{"formula": "δ-WN(11-20) slab", "case": "7.2 Å slab", "xc": "revPBE", "remark": "doubtful: it includes the strain energy of another functional's geometry", "surface energy σ [J/m2]": 1.75}
{"formula": "AlGa2As3", "sg": "P3m1", "case": "(11-20) surface, 6.0 Å film", "xc": "DFT (LDA)", "remark": "doubtful: it includes the strain energy of another functional's geometry", "surface energy σ [J/m2]": 0.89}
{"formula": "Zn3SiO5", "sg": "No. 129", "xc": "DFT-PBE", "formation energy [eV atom⁻¹]": -1.80}
{"formula": "PdNi(10-10) slab", "sg": "No. 166", "case": "6.1 Å slab", "xc": "DFT-PBEsol", "mean NN distance [Å]": 2.461, "distance between the top and bottom atomic planes of the slab [Å]": 4.944, "minimum atomic pair distance r_min [Å]": 2.364}
{"formula": "ScInN2", "sg": "No. 59", "xc": "DFT-HSE06", "calculated band gap E_g [eV]": 3.01}
{"formula": "trigonal Te(0001) slab", "sg": "No. 152", "case": "4.0 Å slab", "measured": "Te (P3121): work function = 4.7 eV (contact potential)", "xc": "HSE06+D3(BJ)", "workfunction [eV]": 4.30}
{"formula": "Al2SeS", "case": "two-dimensional crystal", "xc": "DFT-PBE", "a-axis length [Å]": 3.678, "distance between the outermost atomic planes [Å]": 4.820}
{"formula": "CoIr2(0001) slab", "sg": "No. 164", "case": "19.1 Å slab", "xc": "DFT-PBEsol", "surface energy σ [J/m2]": 2.25}
{"formula": "Na2AgCu3Cl6", "sg": "No. 157", "xc": "DFT-PBEsol", "formation energy [eV atom⁻¹]": -0.83}
{"formula": "rock-salt HfN", "sg": "Fm-3m", "case": "neutral N interstitial, 32-atom cell", "xc": "DFT (LDA)", "largest displacement magnitude among host-lattice atoms [Å]": 0.302}
{"formula": "α-Nb2C", "sg": "No. 62", "case": "point defect Nb_i[0], C-rich case, periodic cell with 24 atoms", "xc": "WC", "remark": "doubtful: it includes the strain energy of another functional's geometry", "formation enthalpy [eV]": 7.24}
{"formula": "Ga5AlP6", "sg": "P3m1", "case": "neutral Ga vacancy (site 1 of 5), 48-atom cell, from the pure elements", "xc": "DFT (LDA)", "remark": "doubtful: it includes the strain energy of another functional's geometry", "formation enthalpy [eV]": 4.32}
{"formula": "MgHg2S2Se(11-20) slab", "sg": "No. 156", "case": "6.3 Å slab", "xc": "DFT-PBEsol", "electron affinity (EA) [eV]": 4.29}
{"formula": "AgBP2S6", "sg": "No. 5", "case": "two-dimensional crystal, 3L", "xc": "PW91", "electron affinity (EA) [eV]": 4.54}
{"formula": "alpha-Pt2Si", "xc": "WC", "DOS within ~0.2 eV of E_F [states/eV per atom]": 0.253, "mean magnitude of the group velocity on the Fermi surface [10⁵ m/s]": 10.54}
{"formula": "In4As3P", "sg": "No. 215", "case": "point defect Ge_As, 1 of 12 replaced", "xc": "DFT-PBE", "a-axis length [Å]": 6.118, "average of the 4 shortest interatomic distances from the doping site [Å]": 2.628, "ΔV/V (per-atom volumes) [%]": 0.093}